Crystal; System; Theory; Remark; C_Q (e²qQ/h) of ¹¹⁵In [MHz]; Electric field gradient asymmetry parameter
amorphous InZnO_x (In/Zn = 2/1); "In atom (with a share of the trapped electrons; neighbours O at 2.13, 2.13, 2.15 and 2.53 Å; nearest metal In at 2.84 Å; 2.26 Å from the defect) at an O vacancy holding one H (charge -1; as H on metal; the missing O was bonded to 4 In; nearest metals In at 2.0 Å, In at 2.2 Å, In at 2.3 Å, In at 2.6 Å and Zn at 3.5 Å)"; r2SCAN; "such values missed their lab check, which had only other elements; a learned potential made the glass; it may ionize in a larger cell; metals trap two of the electrons, and in HSE06 such forms are almost never as stable as charge +1; the sign means little, as η is near 1"; -181; 0.94